At the r²SCAN level, Ti6VFe5N2 [R-3m] shows a formation energy of -0.71 eV/atom.
At the r²SCAN level, SrNi2C2 [I4/mmm] shows a formation energy of 0.16 eV/atom.
According to r²SCAN+U+rVV10, NiIrCl5 [C2/c] has a formation energy of -0.83 eV/atom.
At the r²SCAN+rVV10 level, Ni2Au2Se5 [P2_1/c] shows a formation energy of -0.21 eV/atom.
At the r²SCAN+rVV10 level, MgSb5 [C2/m] shows a formation energy of 0.03 eV/atom.
According to r²SCAN, Sr2CoSe4 [P2_1/c] has a formation energy of -1.43 eV/atom.
At the r²SCAN level, Ti2MnIn [P4/mmm] shows a formation energy of -0.19 eV/atom.
According to GGA-PBEsol, CrRu [Pmma] has a formation energy of 0.11 eV/atom.
According to r²SCAN, VCu2Zn [I4/mmm] has a formation energy of -0.06 eV/atom.
According to r²SCAN+U, CsMnF4 [P4/n] has a formation energy of -2.98 eV/atom.
At the r²SCAN level, Au4MoO4 [P-42m] shows a formation energy of -0.75 eV/atom.
According to r²SCAN+rVV10, Sc3BSe6 [C2/m] has a formation energy of -1.49 eV/atom.
At the r²SCAN level, LuRu2Si2 [I4/mmm] shows a formation energy of -0.93 eV/atom.
At the r²SCAN level, Ag2ZrGa [Pmma] shows a formation energy of -0.34 eV/atom.
According to r²SCAN+rVV10, ordered Mg0.5Hg0.5O [R-3m] has a formation energy of -1.74 eV/atom.
At the r²SCAN level, PdGe2 [Pnnm] shows a formation energy of -0.18 eV/atom.
According to r²SCAN+U, BaLaFe3O7 [P21] has a formation energy of -2.41 eV/atom.
At the r²SCAN+rVV10 level, La2ZnZrO6 [Cmc2_1] shows a formation energy of -3.33 eV/atom.
According to r²SCANh, NaTaWO6 [Pnma] has a formation energy of -2.61 eV/atom.
According to r²SCAN, WSi3 [I4/mmm] has a formation energy of 0.07 eV/atom.
According to r²SCAN+rVV10, Nb3As4 [C2/m] has a formation energy of -0.71 eV/atom.
According to r²SCAN, Hf3Pd4P4 [Pm] has a formation energy of -1.00 eV/atom.
According to r²SCAN, NbCrAs2 [P-3m1] has a formation energy of -0.55 eV/atom.
According to r²SCAN+rVV10, Th2OsTe [P63/mmc] has a formation energy of -0.94 eV/atom.